r2SCAN run on CaAg2Al2 [I4/mmm] finished: formation energy = -0.2 eV/atom
r2SCAN run on HoFeSi [P4/nmm, #129] finished: resistivity times mean free path along worst axis = 60.8 ×10⁻¹⁶ Ω m², spin polarisation of current = 50 %
r2SCAN run on FeNi6Pd [P4/mmm, #123] finished: permittivity at 633 nm (ε1) = -14, permittivity at 633 nm (ε2) = 27
r2SCAN+rVV10 shifted to the HSE06 gap run on BaInCl3 [P21/m, #11] finished: onset of direct absorption at 1 per μm = 4.11 eV, calculated onset above band gap = 0.06 eV, onset of direct absorption at 10 per μm = 4.47 eV, direct absorption at 589 nm = 0.00 per μm, efficiency of an ideal solar cell 0.5 μm thick by direct absorption = 0.0 %
r2SCAN run on Sc3PdCu2Al3 [P-62m, #189] finished: permittivity at 633 nm (ε1) = -2.7, permittivity at 633 nm (ε2) = 20
r2SCAN run on Ni4PdPt4 [I4/mmm, #139] finished: volume = 13 Å³/atom
r2SCAN+rVV10 run on CsCoZrSe3 [P21/m, #11] finished: quadrupole coupling size (Co) = 25.5 MHz, highest NQR line (Co) = 5.46 MHz, field gradient Vzz (Zr) = -2.22 ×10²¹ V/m², field gradient's asymmetry (Zr) = 0.37, quadrupole coupling size (Zr) = 9.46 MHz, highest NQR line (Zr) = 2.77 MHz
r2SCAN run on Pt8Ga2Si [C2/m, #12] finished: width of hyperbolic range = 0.00 eV, mean interband ε2 from 800 to 2500 nm = 49
r2SCAN run on SrMg4Pt2 [P42/mnm] finished: electrons per atom (filled shells, Pt 5d) = 9.5, band centre from the Fermi level (filled shells, Pt 5d) = -3.09 eV
r2SCAN run on TlOsO4 [I41/a, #88] finished: electrons per atom (filled shells, Tl 6s) = 1.9, band centre from the Fermi level (filled shells, Tl 6s) = -4.28 eV, electrons per atom (filled shells, Tl 6p) = 0.5, band centre from the Fermi level (filled shells, Tl 6p) = -5.87 eV, electrons per atom (filled shells, Os 5d) = 4.9, band centre from the Fermi level (filled shells, Os 5d) = -7.55 eV
r2SCAN+U run on TlBaCeBr6 [P-31c, #163] finished: volume = 42 Å³/atom
r2SCAN run on SrPdGa4 [Cmcm, #63] finished: unscreened plasma energy of free electrons = 4.98 eV, least unscreened plasma energy over polarisations = 4.09 eV, lowest plasmon = 13.26 eV, plasmonic quality −ε1/ε2 at 633 nm = 0.74, sunlight absorbed by an opaque piece = 28 %, daylight through a 10 nm film = 21 %
r2SCAN+rVV10 run on Ag2SbAsTe4 [P2/m, #10] finished: resistivity times mean free path along worst axis = 32.7 ×10⁻¹⁶ Ω m²
r2SCAN+rVV10 run on UOCl4 [I4/m, #87] finished: calculated least direct gap with spin-orbit coupling = 1.51 eV
r2SCAN run on Mg2Pt2In [P4/mbm, #127] finished: mean Bader basin volume (Mg) = 5.4 Å³, mean Bader basin volume (Pt) = 28.0 Å³, mean Bader basin volume (In) = 20.8 Å³
r2SCAN+rVV10 run on PtV2S6 [C2/m, #12] finished: states at the Fermi level = 0.18 per eV per atom